First-principles data

P on Si's site with added H near the interface of HfO2 on Si(001), 3.1 Å into the Si from interface 1, the upper (001) face of Si against HfO2
functional: HSE06
remark: one site in one model; one charge is only metastable; its depth differs with its charge; this method missed its lab check
transition level above valence band of Si (+2/+1): 2.34 eV
transition level above valence band of Si (+2/0): 1.21 eV
transition level above valence band of Si (0/-2): 1.74 eV

GaN, Auᵢ defect, charge 0, spin 1/2, about C1 symmetry, nucleus: N with 3 Ga at 1.92 to 1.95 Å and 1 Au at 2.04 Å, 2.7 Å from the atom with the most spin
functional: HSE06
isotropic ¹⁴N hyperfine coupling a: 32.5 MHz
axial ¹⁴N hyperfine coupling b (A∥ = a + 2b): 6.04 MHz
quadrupole coupling eQVzz/h of ¹⁴N: 1.53 MHz
field-gradient asymmetry η: 0.43
net spin on the atom (in its Voronoi cell): 0.118 electrons
net s spin on the atom (in its PAW sphere): 0.012 electrons

Al(acac)(CH₃) on the Al/Ru-terminated RuAl(110) surface, acac: acetylacetonate
functional: rev-vdW-DF2
net Bader charge on the adsorbate: -0.54 e
work function change on adsorption (one adsorbate per 1.01 nm²): -0.74 eV
highest harmonic wavenumber of the adsorbate: 3047 cm-1

the reaction Rh(hfac)(CO)2* → Rh(CO)2* + hfac* on Rh(111) precovered with 23.5 B per nm², 1.57 nm² cell, hfac: hexafluoroacetylacetonate
functional: harmonic transition-state theory on optB88-vdW//rev-vdW-DF2
remark: the same calculation in rev-vdW-DF2 missed its lab check on clean surfaces' barriers; the surface itself rearranges; the layer has a lower arrangement that the search missed; the saddle has no imaginary mode on a rigid slab; the search may have missed a lower arrangement of the layer; DFT didn't follow the whole path; an earlier saddle may be higher; may be too fast, as any rise to the separated fragments isn't counted
log10 of the forward rate constant in s⁻¹ (200 °C): 7.7
log10 of the forward rate constant in s⁻¹ (300 °C): 8.5
log10 of the forward rate constant in s⁻¹ (400 °C): 9.0

aqueous-phase reaction Si(OH)₃-Si(SiH₃)₂GeH₃ + H2O (Si–Si cleavage, SiGe cluster model), associative route in pure H₂O, 3 explicit waters in addition to the reactants
functional: ωB97M-V/SMD//B3LYP-D4
remark: this method missed its lab check; the change with temperature is unreliable
Gibbs energy barrier at 80 °C (largest rise from the reactants or any minimum reached first): 79.5 kJ/mol
log10 of the Eyring rate per bond in s⁻¹ (80 °C, in pure water): 1.1
Gibbs energy barrier at 160 °C (largest rise from the reactants or any minimum reached first): 92.9 kJ/mol
log10 of the Eyring rate per bond in s⁻¹ (160 °C, in pure water): 1.7

As dangling bond backed by one each of As, Ga and In, with a NH₂ group added, near the interface of Al₂O₃ on As-terminated In₀.₅Ga₀.₅As(001), site in In₀.₅Ga₀.₅As, distance to interface 2 = 1.3 Å, lower (001) face with As termination, next to Al₂O₃
functional: r2SCAN
remark: one site in one model; the passivant also bonds to other atoms; its depth differs with its charge; this method missed its lab check
N-H bond length (charge state 0): 1.033 Å
harmonic N-H stretch wavenumber (charge state 0): 3178 cm-1
anharmonic N-H stretch wavenumber (charge state 0): 2938 cm-1
harmonic N-D stretch wavenumber (charge state 0): 2322 cm-1
anharmonic N-D stretch wavenumber (charge state 0): 2195 cm-1

ordered Hf₀.₅Zr₀.₅O₂ (#7), Ga_Hf-W_Hf, polar orthorhombic phase, Hf and Zr in alternate (001) planes, charge -1, spin 1, about C1 symmetry, nucleus: O with 1 W at 1.99 Å and 2 Zr at 2.03 to 2.14 Å, 1.99 Å from the atom with the most spin
functional: HSE06
principal ¹⁷O hyperfine value (smallest in size): 1.32 MHz
principal ¹⁷O hyperfine value (middle in size): -3.94 MHz
principal ¹⁷O hyperfine value (largest in size): 6.93 MHz
core-polarization part of the isotropic ¹⁷O hyperfine coupling: 1.89 MHz

reaction Ir(MeCp)(cod)* → Ir(cod)* + (MeCp)* on Ir(211) precovered with 5.5 H per nm², 1.82 nm² cell, cod: 1,5-cyclooctadiene
functional: harmonic transition-state theory on r2SCAN+rVV10//rev-vdW-DF2
remark: the same calculation in rev-vdW-DF2 missed its lab check on clean surfaces' barriers; any barrier to entering the layer is left out; may be too fast, as any rise to the separated fragments isn't counted
log10 of the reaction probability per collision from the gas (300 °C, if the layer doesn't block it): 0.0

TiAl₃ (#139), unsupported Ø 1.58 nm nanowire with [100] axial orientation, made, Al3Ti-type (D022), 48 atoms per axial period, composition Al₃₆Ti₁₂
functional: r2SCAN
remark: magnetic here, unlike the bulk, perhaps spuriously; functionals differ widely on its moments
largest atomic magnetic moment: 0.97 μB
lowest atomic magnetic moment (negative if opposed to the largest): -0.18 μB
net sum of the atomic magnetic moments (per 48-atom cell): 3.36 μB

hydroxylated hexagonal La₂O₃(0001) (10.0 OH/nm²), surface O atom (bonded to H and 2 La, and to Zn of the adsorbate; level with the adsorbate-free surface's top heavy atom; one of 3 alike) beside the adsorbed product of the step O-H* + ZnEt2 → O-ZnEt* + C2H6, adsorbed at an areal density of 0.83/nm²
functional: r2SCAN on r2SCAN+rVV10 geometries
remark: one of several forms of this termination; the surface is metastable, as it has a lower form; the product may have lower forms; a little less sure, as it converged slowly
Bader charge of O (with the core hole, counting its charge): -0.83 e

diffusion of the Al vacancy along the coincidence interface of Al-terminated θ-CuAl2(001) with Ta-terminated WC-type TaN(0001), matched at 3:15 surface cells, rotated by 15°, TaN strained by 0.1% and -3.7%
functional: PBEsol
remark: the same calculation in r2SCAN missed its lab check; an idealized interface
segregation energy from the same defect in bulk CuAl2 (negative if bound): -0.92 eV

monoclinic ZrO₂ (#14), Ga_Zr defect, total magnetic moment 2 μB for q = +1 and 1 μB for q = 0, metastable configuration at q = +1
functional: r2SCAN
remark: the same atoms are lower as another defect; one charge would lose its carrier to a band; the host also self-traps holes; such energies were too low in their lab check
vertical photoionization energy (hole release from charge +1): 0.67 eV

low-cristobalite SiO₂(101) (single-silanol coverage: 4.9 nm⁻²), gain peak (mostly the Se-H stretch of SeH bonded to Hf) in the infrared difference spectrum (after less before, reacting groups only, field normal to the surface, 20 cm-1 line width) of the step O-HfCl3* + H2Se → O-HfCl2(SeH)* + HCl (earlier: HfCl4 binds at O-H and loses Cl as HCl), lateral cell size 1.6 nm²
functional: r2SCAN+rVV10
remark: such values missed their lab check in r2SCAN+rVV10; the product may have lower forms
harmonic wavenumber: 2416 cm-1

elementary reaction SiClN(CH₃)₂* → N(CH₃)₂* + SiCl* on the Sc–Si termination of ScSi(010) (indices for a cell with c < a < b)
functional: RPBE//rev-vdW-DF2
remark: not checked against measurements; a bond is so stretched that an adsorbate may be little more than its pieces
reaction energy (each species adsorbed separately): -0.89 eV

wurtzite AlN alloyed with Sr and Ge at 25% and 25% of the cation sites, respectively, stress-free, Al₂₄Sr₁₂Ge₁₂N₄₈ SQS supercell, one configuration
functional: r2SCAN+rVV10
density: 4.415 g/cm³
effective polar phonon frequency (perpendicular to c): 487 cm-1
effective polar phonon frequency (along c): 432 cm-1

Ba/Mo co-substituted Pca2₁ HfO₂ (Ba on 3.12% of cation sites, Mo on 3.12% of cation sites), stress-free, one Hf₃₀BaMoO₆₄ SQS, homogeneous ferroelectric reversal along the tetragonal-mediated path
functional: r2SCAN+rVV10
mean travel of the anions relative to the cations: 0.567 Å
effective charge of an anion over its travel: -1.94 e

bixbyite Y₂O₃, N_O-Hᵢ, charge +1, spin 1/2, about C1 symmetry, nucleus: Y with 5 O at 2.19 to 2.34 Å, 1 N at 2.40 Å and 1 H at 2.66 Å, 2.4 Å from the atom with the most spin
functional: HSE06
remark: this charge is never the stable one; the isotropic part lacks core polarization
isotropic ⁸⁹Y hyperfine coupling a: 5.19 MHz
axial ⁸⁹Y hyperfine coupling b (A∥ = a + 2b): -0.88 MHz

fluorinated monoclinic HfO2(-111), with 18.3 F per nm², one impact of a neutral 25 eV Ar atom, incident at 55° from the normal, on a line that passes 1.61 Å from F 1.2 Å above the top and 1.79 Å from F 0.3 Å above the top, slab at 0 K
functional: PBEsol on r2SCAN geometries
remark: not checked against measurements; one trajectory, not a mean; too near zero to tell its sign
lasting energy change (of the relaxed slab and whatever left it, at rest, over the untouched slab and the free projectile): 0.00 eV

rutile GeO₂ (#136), Si_Ge-V_O, orthorhombic C_2v center, charge q = +2
functional: RPBE at r2SCAN's lattice
bond length Si-O (the shortest at the defect): 1.665 Å

a-InGaZnO₄ with 6.9 surface OH sites per nm², band of the O-H stretch of hydrogen-bonded OH bonded to two Zn (one mode per cell) at the reacting site after the step O-H* + WF6 → O-WF5* + HF, lateral cell size 1.2 nm²
functional: rev-vdW-DF2
remark: one small patch, and a learned potential made the glass; the product may have lower forms
mean length of the stretching bonds: 0.979 Å

TiSi2 (Cmcm), Be migration by the vacancy mechanism, on Si's site, paired with a vacancy of Si, axes a < c < b, rich limits set by the pure elements or spontaneous vacancies, ignoring other compounds
functional: r2SCAN
remark: this method missed its lab check; diffusion in real samples may be far faster
activation energy of diffusion with equilibrium vacancies (Ti-rich): 1.43 eV
activation energy of diffusion with equilibrium vacancies (Si-rich): 2.13 eV

gaseous AlH2(CF3), name: dihydrido(trifluoromethyl)aluminium
functional: G0W0@ωB97X-D3(BJ)//ωB97X-D3(BJ)
remark: not checked against measurements
binding energy of occupied level 8 (counted from the highest, with levels of like energy grouped): 19.6 eV
binding energy of occupied level 9 (counted from the highest, with levels of like energy grouped): 23.1 eV
binding energy of occupied level 10 (counted from the highest, with levels of like energy grouped): 37.6 eV
binding energy of occupied level 11 (counted from the highest, with levels of like energy grouped): 40.3 eV

amorphous In-Ga oxide (In:Ga = 3:1), In atom (with a share of the trapped electrons; neighbours O at 2.11, 2.13, 2.16 and 2.40 Å; nearest metal In at 2.86 Å; 1.75 Å from the defect) at an O vacancy with one H 3.2 Å away (charge -1; as H on metal; the missing O was bonded to 4 In; the metals nearest to the vacant site are In at 1.8 Å, In at 1.8 Å, In at 2.4 Å, In at 3.8 Å and In at 3.8 Å)
functional: r2SCAN ΔSCF
remark: not checked against measurements; a learned potential made the glass; metals trap two of the electrons, and in HSE06 such forms are almost never as stable as charge +1; without the cell's charged background, about 0.2 eV higher per unit of positive charge
core-level In 3d binding-energy shift (relative to its element's mean in the defect-free film): -0.75 eV

polar orthorhombic (Pca21) HfO2 with Y on 6.25% of the cation sites and Nb on 6.25% of the cation sites, clamped to the polar phase's (001) plane at 0% biaxial strain, in its own lowest orientation, one quasi-random Hf28Y2Nb2O64 cell
functional: HSE06 on r2SCAN+rVV10 geometries
remark: not checked against measurements
highest filled level relative to the polar Pca21 film's (aligned at the anions): 0.00 eV
lowest empty level relative to the polar Pca21 film's (aligned at the anions): 0.00 eV

Mg/W co-substituted Pca2₁ Hf₀.₅Zr₀.₅O₂ (Mg on 3.12% of cation sites, W on 3.12% of cation sites), zero pressure, single Hf₁₅Zr₁₅MgWO₆₄ SQS realization, lowest switching path found with all atoms free to move independently, 32 f.u.
functional: HSE06 on r2SCAN+rVV10 geometries
theoretical band gap (at the transition state): 4.2 eV

Si vacancy with added 3 H near the interface of pseudomorphic Si0.75Ge0.25 on Si(001), at a depth of 3.4 Å in the Si from interface 1
functional: r2SCAN
remark: one site in one model; one charge is only metastable; the same calculation in HSE06 missed its lab check
transition level above valence band of Si0.75Ge0.25 (+1/0): -0.23 eV

α-Al₂O₃ (#167), La_Al-Hᵢ, charge 0, spin 1/2, about C1 symmetry, nucleus: O with 4 Al at 1.87 to 1.97 Å and 1 H at 2.02 Å, 2.02 Å from the atom with the most spin
functional: HSE06
remark: this charge is never the stable one
net p spin on the atom (in its PAW sphere): 0.046 electrons

amorphous GaZnO_x (Ga/Zn = 1/5), Zn atom (bonded to 3 O; to 4 O without the defect; 1.65 Å from the defect) at an O vacancy holding one H (charge -1; as H on metal; the missing O was bonded to 4 Zn; nearest metals Zn at 1.6 Å, Zn at 1.7 Å, Zn at 1.7 Å, Zn at 2.2 Å and Zn at 3.5 Å)
functional: HSE06 on r2SCAN geometries
remark: such values missed their lab check; a learned potential made the glass; metals trap two of the electrons, and in HSE06 such forms are almost never as stable as charge +1
quadrupole coupling C_Q of ⁶⁷Zn: -12.4 MHz

single V atom on S-deficient freestanding monolayer 1T-SnS₂, one S atom removed from the top surface
functional: RPBE on r2SCAN+rVV10 geometries
remark: the same calculation in r2SCAN+rVV10 missed its lab check; a lower state that displaces an atom of the sheet isn't counted
binding energy (at its deepest site, against the free atom, positive if bound): 6.12 eV
energy relative to an adatom on the pristine sheet (at its deepest site): -1.79 eV

ferroelectric Pca2_1 HfO₂(001) film sandwiched between Ti-terminated TiN(111) electrodes under short-circuit conditions, 8 cation planes thick, rock-salt TiN strained to fit the film, abrupt single-domain model, polarization counted from cubic fluorite, with 1 O added for each outermost cation at its top interface, polarized away from the top interface, at the interface that the polarization points toward
functional: r2SCAN+rVV10
remark: not checked against measurements
distance from the film's outermost cations to the electrode's first plane: 2.60 Å
buckling of the electrode's first plane: 0.27 Å
Bader charge of the nearer half of the electrode: 3.87 e/nm²
mean Bader charge of the film's outermost O: -1.34 e
greatest height of the film's O beyond its outermost cations: 1.40 Å

LiTaO3 (R3c), LiNbO3-type structure, in biaxial tension in (0001), equal strains in the plane, free along its normal
functional: r2SCAN
distance between the Li-O neighbours that the load stretches most (at 0% biaxial strain): 2.034 Å
distance between the Li-O neighbours that the load stretches most (at 0.8% biaxial strain): 2.060 Å
distance between the Li-O neighbours that the load stretches most (at 2% biaxial strain): 2.099 Å
distance between the Li-O neighbours that the load stretches most (at 4% biaxial strain): 2.180 Å
distance between the Li-O neighbours that the load stretches most (at 6% biaxial strain): 2.283 Å

a-In–Ga–Zn–O with cation ratio In:Ga:Zn = 5:1:3, In atom (neighbours O at 2.07, 2.07, 2.10 and 2.15 Å; H at 1.81 Å; nearest metal Zn at 3.22 Å; 1.81 Å from the defect) at interstitial H (charge -1; as H on metal; nearest metals In at 1.8 Å, In at 1.9 Å, Zn at 2.7 Å, Zn at 3.4 Å and In at 3.4 Å)
functional: HSE06 ΔSCF on r2SCAN geometries
remark: not checked against measurements; a learned potential made the glass; usually not the lowest form at this charge; includes a lasting rearrangement of the glass; without the cell's charged background, about 0.2 eV higher per unit of positive charge
core-level In 3d binding-energy shift (relative to its element's mean in the defect-free film): -0.32 eV